r²SCAN gives As(N)-F(N) in hexagonal GaN (spin-polarized, total moment 1 μB at charge state +1 and 0 μB at charge state 0) (remark: one charge is never the lowest (negative U); from an extrapolated curve; such barriers missed their lab check, and real ones can be far lower) a height of the crossing point above the initial-state minimum in the configuration coordinate diagram, hole capture at q = 0 of 0.12 eV.
r2SCAN molecular dynamics predicts that a primary S recoil in MoS₂ (2H polytype, coordinated by 3 Mo, 150-atom supercell, T = 0 K, r2SCAN+rVV10 lattice parameters, recoil direction about 3° from [10-10] and 65° from the direction to a bonded neighbor, impact parameter 1.4 Å with the Mo atom 3.7 Å ahead, single trajectory at a recoil energy of 15.7 eV) has a potential energy increase ΔU with respect to the ideal lattice after 3.48 fs of 0.61 eV, a potential energy increase ΔU with respect to the ideal lattice after 5.86 fs of 1.54 eV, a potential energy increase ΔU with respect to the ideal lattice after 8.33 fs of 2.73 eV, a potential energy increase ΔU with respect to the ideal lattice after 12.26 fs of 4.73 eV, a potential energy increase ΔU with respect to the ideal lattice after 18.13 fs of 7.18 eV and a potential energy increase ΔU with respect to the ideal lattice after 26.92 fs of 9.24 eV.
PBEsol predicts that a single In adatom on Ag(111) (remark: the same calculation in r2SCAN+rVV10 missed its lab check on barriers) has an activation energy for adatom hopping along the easiest direction of 0.042 eV.
ωB97M-V//ωB97X-D3(BJ) gives the gas-phase dissociation NiH(dmamp)⁺ → Ni(dmamp) + H⁺ (dmamp: 1-dimethylamino-2-methyl-2-propoxo) (remark: not checked against measurements) a dissociation energy (T = 0 K) of 8.35 eV.
r2SCAN+rVV10 gives a surface O atom (bonded to 2 H and Ta; donating an H bond to Cl; 2.0 Å below the adsorbate-free surface's top heavy atom) beside reacted HCl (split into Cl (on Ta) and H (on O)) on amorphous Ta₂O₅ surface with OH at an areal density of 4.7 nm⁻² (coverage 0.79 × 10¹⁴ cm⁻²) (remark: one small patch, and a learned potential made the glass; the surface is metastable, as it has a lower form; other products may be lower) a minimum bond distance r_min(O–H) of 0.97 angstrom, a largest bonded O–H distance of 0.99 angstrom, a bond distance R(O–Ta) of 2.33 angstrom and a H-to-acceptor separation in the H bond donated to chlorine of 2.24 angstrom.
r²SCAN gives an extra Y atom in amorphous TiN (relaxed from the largest voids, mean over sites) (remark: this method missed its lab check; a learned potential made the glass; single hops understate the barrier to diffusion) a migration barrier of the lowest-energy single hop, relative to its starting site of 2.15 eV.
r²SCAN predicts that S diffusion along the coincidence interface of Rh(111) with Ta-terminated WC-type TaN(0001) (matched at 16:13 surface cells, rotated by 13.9°, TaN strained by 1.5% and 1.5%) (remark: this method missed its lab check; an idealized interface; may depend on the cell's width) has a solute segregation energy from the preferred site in bulk rhodium (negative for binding) of -0.69 eV.
binary-encounter-Bethe (BEB) theory on G0W0 levels//ωB97X-D3(BJ) gives gaseous Al(C5Me5) (name: (pentamethylcyclopentadienyl)aluminium) (remark: not checked against measurements) an ionization rate constant Kiz for Maxwellian electrons at Te = 2 eV of 2e-15 m³/s, an ionization rate constant Kiz for Maxwellian electrons at Te = 3 eV of 1.1e-14 m³/s, an ionization rate constant Kiz for Maxwellian electrons at Te = 5 eV of 5.6e-14 m³/s and an ionization rate constant Kiz for Maxwellian electrons at Te = 10 eV of 2.4e-13 m³/s.
r2SCAN on HSE06 geometries predicts that Tc on Zn's site in wurtzite ZnO (space group P63mc) (charge +2, spin 1/2, about Cs symmetry, nucleus: O with 1 Tc at 1.84 Å and 3 Zn at 2.08 to 2.19 Å, 1.84 Å from the atom with the most spin) (remark: the ground state is unsure; in a test radical the isotropic part was over 25% off the all-electron value) has a ¹⁷O Fermi contact term of -12.6 MHz and a ¹⁷O anisotropic HFCC A_aniso (A∥ = A_iso + 2A_aniso) of -14.8 MHz.
r²SCAN gives a Zn atom (bonded to 5 O; 2.79 Å from the defect) at an O vacancy holding one H (charge +1; as H on metal; the missing O was bonded to 2 Ga and 1 Zn; nearest metals Ga at 1.7 Å, Zn at 2.1 Å, Ga at 2.8 Å, Zn at 2.9 Å and In at 3.4 Å) in non-crystalline In–Ga–Zn oxide with [In]:[Ga]:[Zn] = 2:1:2 (remark: such values missed their lab check; a learned potential made the glass; includes a lasting rearrangement of the glass) a ⁶⁷Zn quadrupolar coupling constant C_Q of -21.9 MHz and a quadrupole asymmetry parameter η of 0.56.
r2SCAN molecular dynamics predicts that the recoil ejection of H from the surface of Si(111), with one H on each top Si atom, then modified (added HCl: 5.2 per nm²) (kick along the outward normal to the H atom, which has 1 H-Si bond to the surface and lies 2.27 Å below the highest atom, 1.15 nm² cell at 0 K, one trajectory after a recoil of 4.203 eV) has a potential energy change at 1.94 fs of 0.52 eV, a potential energy change at 4.11 fs of 1.64 eV, a potential energy change at 6.85 fs of 2.70 eV, a potential energy change at 11.13 fs of 3.28 eV, a potential energy change at 17.61 fs of 3.66 eV and a potential energy change at 29.04 fs of 3.91 eV.
optB88-vdW//rev-vdW-DF2 gives the reaction Ru(chd)(CO)3* → Ru(cyclo[CH2CHCHCHCHCH])(CO)3* + H* on Ru(10-15) (chd: 1,3-cyclohexadiene) (remark: this method puts whole depositions too far uphill; an adsorbate's ring lies on the surface, and has nearly left its metal) an energy change of the surface reaction, each species adsorbed on its own of -0.70 eV.
HSE06-D3(BJ)//r2SCAN+rVV10 gives the reaction O-H* + Si2Cl6 → O-Si(SiCl3)Cl2* + HCl (first ligand exchange; SiCl3 = trichlorosilyl) on hydroxylated monoclinic HfO₂(-111) surface bearing 2.3 terminal OH, 2.3 bridging OH and 2.3 H₂O per nm² (cell area 1.31 nm²) (remark: other bonds change too) a computed E_gap (thin slab, incl. surface states, after reaction, any gas product removed) of 5.85 eV, a slab HOMO energy vs. vacuum after reaction (any gas-phase product removed) of -7.50 eV and an E_LUMO − E_vac of the slab after reaction, with any gaseous byproduct removed of -1.65 eV.
HSE06 on r2SCAN geometries predicts that an O atom (bonded to 3 In and 1 Zn; 3.20 Å from the defect) at an O vacancy with one H 4.2 Å away (charge -1; as H on metal; the missing O was bonded to 2 In, 1 Ga and 1 Zn; the metals nearest to the vacant site are In at 1.6 Å, In at 2.0 Å, Zn at 2.2 Å, Ga at 3.3 Å and Ga at 3.4 Å) in amorphous-phase InGaZnO₄ (remark: such values missed their lab check; a learned potential made the glass; metals trap two of the electrons, and in HSE06 such forms are almost never as stable as charge +1) has an electric quadrupole coupling constant C_Q of the O-17 nucleus of 1.49 MHz.
ωB97M-V//ωB97X-D3(BJ) predicts that the gas-phase oxidative addition Ru(tmm)(CO)2 + H2S → RuH(tmm)(SH)(CO)2 (tmm: trimethylenemethane) has an Eckart transmission coefficient κ at 100 °C (highest TS, triplet pathway) of 1.3, an Eckart transmission coefficient κ at 200 °C (highest TS, triplet pathway) of 1.2, an Eckart transmission coefficient κ at 300 °C (highest TS, triplet pathway) of 1.1 and an Eckart transmission coefficient κ at 400 °C (highest TS, triplet pathway) of 1.1.
RPBE gives BN (space group #186) (WZ phase) a lattice parameter a of 2.568 angstrom and a unit-cell parameter c of 4.245 angstrom.